Computed values

Crystal, Symmetry, System, Theory, Remark, Change of the net moment by a vacancy [μB]
Sc4N2S3, C2/m, V_N (q = 0), r²SCAN, -, 0.00
Ag2SiSeS2, Cmc21, V_Ag (q = 0), r²SCAN+rVV10, -, 0.00
AgAsO3, C2/c, neutral O vacancy, r²SCAN, -, 0.00
Ba3AlN3, P63/m, neutral N vacancy, r²SCAN, unsure, 0.00
orthorhombic ZnSiN2, -, V_N (q = 0), r²SCAN, -, 1
In4SnTe7, Pmn21, V_Te (q = 0), r²SCAN+rVV10, -, 0.00
FeZrCl6, P-31c, V_Zr (q = 0), r²SCAN+rVV10, -, 2.99
ordered Zr0.75Ti0.25N, Pm-3m, V_N (q = 0), r²SCAN, -, 0.00
NaInSn2, P212121, V_In (q = 0), r²SCAN, -, 0.30
TlAcO3, P21/m, V_O (q = 0), r²SCAN, -, 0.00
Ag2ZnSiSe4, I-4, V_Ag (q = 0), r²SCAN, -, 0.00
Y4SbS2, Cmcm, neutral S vacancy, r²SCAN, -, 0.00
ordered Hf0.875Zr0.125O2, I-4m2, V_O (q = 0), r²SCAN, -, 0.00
CdNi2TeO6, R3, V_O (q = 0), r²SCAN, -, 0.00
B2 MnNi, Pm-3m, neutral Mn vacancy, r²SCAN, -, -4.35
SrSmAlO4, I4mm, V_O (q = 0), r²SCAN, 4f moments left out, 0.00